Calculated properties

At the r2SCAN+rVV10 level, the (110) surface of Rb3CrSe4 in Pnma (remark: perhaps lowered by a distortion) shows a surface energy of 0.29 J/m2.

According to r2SCAN+rVV10, zinc blende BeTe has a density-of-states mass of the electrons of 1.02 mₑ, a density-of-states mass of the holes of 1.39 mₑ, an electrons' least distance to the next band, among the states near their edge of 0.66 eV, an electron mass in the lightest direction of 0.37 mₑ, an electron mass in the heaviest direction of 0.37 mₑ and a distance from the electrons' edge to the other spin's of 0.00 eV.

According to r2SCAN+DMFT at 600 K with a fixed double counting, orthorhombic Fe6 Ga6 Hf1 in Immm (double counting: fixed, kelvin: 600) has a magnetic ions' share of the states at the poorer edge of the gap by DMFT, taken as 0 if there is no gap or a wide band sets it of 0.00 %.

At the DFT (r2SCAN) level, hexagonal Co3 Ni1 (30-31) in P63/mmc shows a work function of 4.75 eV.

At the r2SCAN+rVV10 level, rhombohedral Ga1 Te3 Zr1 (0001) in R-3 shows an ionization energy of 5.43 eV.

According to hybrid DFT (HSE06), tetragonal Ba1 O4 Ti1 in P4bm has a theoretical band gap of 4.26 eV.

At the DFT (r2SCAN) level, tetragonal Al1 O4 Ta1 in I41/a shows a formation energy of -3.15 eV/atom.

At the DFT (r2SCAN) level, tetragonal Mg1 P1 Rb1 in P4/nmm shows a shear modulus of 20 GPa and a Young's modulus of 48 GPa.

According to DFT (r2SCAN), tetragonal Hf1 Ni14 Si1 in P4/mmm has a formation energy of -0.15 eV/atom.

According to DFT (r2SCAN), rhombohedral H3 K1 O4 Ti1 (10-14) in R-3 (remark: perhaps lowered by a distortion) has a surface energy of 0.28 J/m2.

At the DFT (LDA) level, the (210) surface of AuAl in Pnma shows a work function of 4.77 eV.

At the DFT (r2SCAN) level, tetragonal As1 B2 P1 in P-4m2 shows a theoretical band gap of 1.28 eV.